cubic carbon in No. 227, vacancy-type Frank partial dislocation, partial with b = 1/3⟨111⟩ bounding a (111) stacking fault, ξ ∥ ⟨110⟩, lowest-energy core of those found, dipole supercell with cores 11 Å apart
functional: r2SCAN
remark: not checked against measurements
shortest C-C bond (at the core): 1.44 Å
longest C-C bond (at the core): 1.82 Å